{"compound": "hydrogenated a-SiC containing 42 atom % H (Si40C44H60 supercell)", "system": "reaction Si-CH3 + H2S → Si-SH + CH4 of one molecule with one Si-CH3 bond, single typical site, bond length 1.89 Å, first shell of target Si: 4 C, of leaving C: 3 H and 1 Si, angles to the bond at C: 111°, 111°, 112°", "method": "r²SCAN+rVV10", "remark": "this method missed its lab check on reaction energies; the glass is a bond-switching model", "free energy of reaction (each gas at 1 bar, with the by-product removed to the gas, 25 °C) [eV]": -0.77, "free energy of reaction (each gas at 1 bar, with the by-product removed to the gas, 400 °C) [eV]": -0.70, "free energy of reaction (each gas at 1 bar, with the by-product removed to the gas, 900 °C) [eV]": -0.61}